Computed values

formula  symmetry  system  functional  remark  result
Mo3Cr2  P4/mmm  uniaxial strain ε = +2.4% along [001]  GGA-PBEsol  -  V/N 13.9 Å^3/atom
LaNi2Al5  Immm  -  SCAN+rVV10  doubtful: it includes the strain energy of another functional's geometry  formation energy -0.68 eV/atom
Ga4Al3P4As3  Imm2  -  HSEsol+SOC  -  calculated lowest direct band-gap energy E_dir 1.701 eV
IrPt6Ag3  P3m1  -  TM  doubtful: it includes the strain energy of another functional's geometry  formation energy 0.06 eV/atom
CoPd5  P-6m2  +1.6% biaxial strain in the (0001) plane  GGA-PBEsol  -  total magnetic moment per atom 0.63 μB/atom
MoO3  P63  -  r²SCAN  -  conduction-band effective mass 1.11 m0
Al2SSe2  Cc  -  GGA-PBEsol  -  B0 31 GPa
Rb2MoF6  P-3m1  in the unit cell of Cs2MoF6  r²SCAN  doubtful: the cells may be in different spin or electronic states, so their differences needn't come from the stated change  calculated band gap 0.00 eV